First-principles data

Within DFT (r2SCAN), AlHf6TiN10 (Cm) is found to have an E_f of -1.75 eV/atom.